crystal; space group; system; method; result; expt.
Co2P; Fm-3m, no. 225; -; DFT (PBEsol); "density of states within about 0.2 eV of the Fermi level 0.516 states/eV per atom; mean Fermi velocity 4.943 10⁵ m/s; shear modulus (Hill average) 120.2 GPa; Young's modulus (Hill average) 310.5 GPa; elastic constant C11 469.6 GPa; elastic constant C12 137.1 GPa"; -
CdZnSn2O6; R3, no. 146; ε_biax = -0.75% in the (10-10) plane; DFT (LDA); "energy relative to the unstrained cell 1.119 meV/atom; mean in-plane stress, positive in tension -1.732 GPa"; -
BiAlO3; R3m, no. 160; under uniaxial strain of +1.5% in the [11-20] direction; PW91; calculated smallest direct gap 2.935 eV; -
Ta3Nb2P5; Cm, no. 8; -; DFT (PBEsol); density of states within about 0.2 eV of the Fermi level 0.162 states/eV per atom; -
SnTiC2; R-3m; -; DFT (PBEsol); volume 11.6 Å³/atom; -
CrWMoC2; R3m; -; PET-OMat-S (machine-learned potential); lowest optical phonon at the zone centre (negative if imaginary) 71.89 cm⁻¹; -
La6CoHg22; Fm-3m, no. 225; -; DFT (PBE); largest spin moment on one atom 1.680 μB; -
HfTiO4; P-4m2, no. 115; -; GW (G₀W₀@PBE); calculated band gap 3.88 eV; HfTiO4 (orthorhombic, Pbcn): optical gap = 3.42 eV (film, annealed, indirect allowed transition, XPS Hf:Ti 0.38:0.62, optical absorption)